Calculated properties

Compound	Space group	Case	Theory	Remark	Defect formation energy [eV]
Fe2Hf2Zn	#127	neutral Hf vacancy (V_Hf), 30-site supercell, all Δμ = 0 relative to the elemental phases	HSE06	doubtful: it includes the strain energy of another functional's geometry	0.85
Al4Ca2CuPt3	#115	neutral Pt vacancy (V_Pt) (4-fold site), 30-site supercell, all Δμ = 0 relative to the elemental phases	HSE06	doubtful: it includes the strain energy of another functional's geometry	2.54